Computed values

Within PBEsol on HSE06 geometries, a vanadium substitutional on Hf in monoclinic HfO2 (charge -1, spin 1, about C1 symmetry, nucleus: Hf with 7 O at 2.07 to 2.26 Å, 3.39 Å from the atom with the most spin, mean of 2 alike) is found to have a Voronoi spin population of the atom of 0.004 electrons. The complex formed by an Al substitutional on Si and a Hf substitutional on Si in low quartz (SiO2) (charge 0, spin 1/2, about C1 symmetry, nucleus: Si with 4 O at 1.60 to 1.62 Å, 5.46 Å from the atom with the most spin) was studied in DD-PBE0 on HSE06 geometries (remark: HSE06, which gave the structure, may spread the hole too far), where its Voronoi spin population of the atom equals 0.000 electrons. Tc on In's site in bixbyite In2O3 [Ia-3] (charge +2, spin 1, on the In site with 6 O at a mean 2.19 Å, about C2 symmetry, nucleus: Tc with 6 O at 1.90 to 2.13 Å, part of the defect and with the most spin) was studied in r2SCAN on HSE06 geometries, where its Voronoi spin population of the atom equals 1.520 electrons. Within DD-PBE0 on HSE06 geometries, a Ge substitutional on La in hexagonal La2O3 [P-3m1] (charge -2, spin 1/2, about C1 symmetry, nucleus: Ge with 2 O at 1.94 to 1.98 Å and 1 La at 3.25 Å, part of the defect and with the most spin) (remark: this charge is never the stable one) is found to have a Voronoi spin population of the atom of 0.492 electrons. The complex formed by a Hf substitutional on Zr and a La substitutional on Zr in monoclinic ZrO2 [P21/c] (charge 0, spin 1/2, about C1 symmetry, nucleus: Hf with 7 O at 2.02 to 2.50 Å, part of the defect, 2.04 Å from the atom with the most spin) was studied in DD-PBE0 on HSE06 geometries (remark: a lower, rearranged state exists), where its Voronoi spin population of the atom equals -0.014 electrons. N on P's site next to a vacancy of In in zinc-blende InP [F-43m] (charge -2, spin 1/2, about Cs symmetry, nucleus: In with 4 P at 2.53 to 2.60 Å, 6.37 Å from the atom with the most spin, mean of 2 alike) was studied in PBEsol on HSE06 geometries, where its Voronoi spin population of the atom equals 0.009 electrons. W on Hf's site next to interstitial H in HfZrO4 [Pc] (polar orthorhombic phase, Hf and Zr in alternate (001) planes, charge -2, spin 1/2, about C1 symmetry, nucleus: Zr with 7 O at 2.05 to 2.22 Å, 3.44 Å from the atom with the most spin) was studied in DFT-HSE06, where its Voronoi spin population of the atom equals 0.004 electrons, its s-projected spin magnetization within the atom's PAW sphere equals 0.002 electrons and its d contribution to the site's PAW-sphere spin magnetisation equals 0.002 electrons. In on Si's site next to Se on Si's site in diamond cubic Si [Fd-3m] (charge 0, spin 1/2, about C3v symmetry, nucleus: In with 3 Si at 2.51 Å and 1 Se at 2.74 Å, part of the defect, 4.12 Å from the atom with the most spin) was studied in PBEsol on HSE06 geometries (remark: probably depends on the cell's size), where its Voronoi spin population of the atom equals 0.019 electrons. The complex formed by a Ga substitutional on Si and a Ga substitutional on Si in 4H-SiC [P63mc] (4H polytype, charge -1, spin 1/2, on the hexagonal site of Si and the hexagonal site of Si, about Cs symmetry, nucleus: Si with 4 C at 1.85 to 1.90 Å, 3.56 Å from the atom with the most spin, mean of 2 alike) was studied in DFT-HSE06, where its Voronoi spin population of the atom equals -0.001 electrons, its s-projected spin magnetization within the atom's PAW sphere equals -0.001 electrons, its N_p↑ − N_p↓ in the atom's PAW sphere equals -0.003 electrons and its d contribution to the site's PAW-sphere spin magnetisation equals 0.003 electrons. A Co substitutional on Ga in zinc-blende GaAs [F-43m] (charge -1, spin 3/2, about Td symmetry, nucleus: Ga with 4 As at 2.45 to 2.46 Å, 8.01 Å from the atom with the most spin, mean of 12 alike) was studied in PBEsol on HSE06 geometries, where its Voronoi spin population of the atom equals 0.004 electrons. The complex formed by a C substitutional on O and a Hf substitutional on Al in alpha-Al2O3 (charge 0, spin 1/2, about C1 symmetry, nucleus: Hf with 5 O at 1.99 to 2.15 Å and 1 C at 2.05 Å, part of the defect, 2.05 Å from the atom with the most spin) was studied in DD-PBE0 on HSE06 geometries, where its Voronoi spin population of the atom equals 0.069 electrons. The complex formed by an Al substitutional on Y and an O monovacancy in cubic Y2O3 [Ia-3] (charge -1, spin 1/2, on the Y site with 6 O at a mean 2.28 Å, about C1 symmetry, nucleus: Y with 5 O at 2.24 to 2.36 Å, with the most spin) was studied in PBEsol on HSE06 geometries, where its Voronoi spin population of the atom equals 0.207 electrons. A Cr substitutional on Si in sinoite (Si2N2O) (charge 0, spin 1, about C1 symmetry, nucleus: Si with 1 O at 1.62 Å and 3 N at 1.72 Å, 3.06 Å from the atom with the most spin) was studied in r2SCAN on HSE06 geometries, where its Voronoi spin population of the atom equals 0.008 electrons. The complex formed by a Ga substitutional on Sn and a Ta substitutional on Sn in rutile SnO2 (charge +1, spin 1/2, about Cs symmetry, nucleus: Sn with 6 O at 2.06 to 2.07 Å, 4.66 Å from the atom with the most spin) was studied in DD-PBE0 on HSE06 geometries, where its Voronoi spin population of the atom equals 0.000 electrons. Within r2SCAN on HSE06 geometries, the complex formed by a substitutional As atom and a lattice vacancy in diamond-cubic Ge [Fd-3m] (at the measured lattice, charge 0, spin 1/2, about Cs symmetry, nucleus: Ge with 4 Ge at 2.44 to 2.48 Å, 2.48 Å from the atom with the most spin, mean of 2 alike) (remark: probably depends on the cell's size; sensitive to the k-mesh) is found to have a Voronoi spin population of the atom of 0.041 electrons. Within DD-PBE0 on HSE06 geometries, an Ir substitutional on Al in w-AlN (charge +1, spin 1/2, about C1 symmetry, nucleus: Al with 4 N at 1.87 to 1.88 Å, 3.25 Å from the atom with the most spin) is found to have a Voronoi spin population of the atom of 0.016 electrons. Interstitial vanadium (V, which isn't a vacancy) in zinc-blende SiGe [F-43m] (an ordered alloy, charge 0, spin 1/2, about C3v symmetry, nucleus: Si with 4 Ge at 2.40 Å, 8.21 Å from the atom with the most spin, mean of 6 alike) was studied in DD-PBE0 on HSE06 geometries (remark: the ground state is unsure), where its Voronoi spin population of the atom equals -0.002 electrons. Within r2SCAN on HSE06 geometries, a Pd substitutional on Ga in zinc-blende GaP [F-43m] (charge 0, spin 3/2, about Td symmetry, nucleus: Ga with 4 P at 2.36 Å, 6.67 Å from the atom with the most spin, mean of 12 alike) (remark: the ground state is unsure) is found to have a Voronoi spin population of the atom of -0.001 electrons. Within r2SCAN on HSE06 geometries, a substitutional Pd atom in diamond (C) (charge 0, spin 1, about C3v symmetry, nucleus: C with 3 C at 1.48 to 1.51 Å and 1 Pd at 1.86 Å, 1.86 Å from the atom with the most spin, mean of 3 alike) is found to have a Voronoi spin population of the atom of 0.326 electrons. P on Si's site next to a vacancy of O in ZrSiO4 [I41/amd] (charge 0, spin 1/2, about Cs symmetry, nucleus: Si with 4 O at 1.62 to 1.63 Å, 7.3 Å from the atom with the most spin) was studied in DFT-HSE06, where its Voronoi spin population of the atom equals 0.002 electrons, its s-projected spin magnetization within the atom's PAW sphere equals 0.001 electrons and its N_p↑ − N_p↓ in the atom's PAW sphere equals 0.001 electrons.